We ran HSE06 (on a learned potential's structures, which DFT didn't relax again where its forces were small, with any size correction from that potential's own relaxations, and in HSE06's lattice) on Mg15CaO16 (space group Cmmm) (ion: H, by: interstitial, directions: 1) and found that its migration barrier for interstitial H along the easiest path, by HSE06 is 0.17 eV.
We ran r²SCAN+rVV10 on InBe2Hg2CuTe6 (space group C2) and found that its bulk modulus is 51 GPa.
We ran the study of adsorption in BEEF-vdW (on RPBE's structures) on the (010) surface of LaNi4Ga (space group Cmmm) (slab: large) and found that its spread of the adsorption energy of H over BEEF-vdW's ensemble is 0.08 eV, its spread of the adsorption energy of N over BEEF-vdW's ensemble is 0.22 eV and its spread of the adsorption energy of H less that of N over BEEF-vdW's ensemble is 0.19 eV.
When Zn2CaSrO4 (space group P21/m) is calculated with HSE06 hybrid DFT, the theoretical least direct gap is 3.90 eV and the theoretical band gap with spin-orbit coupling is 3.90 eV.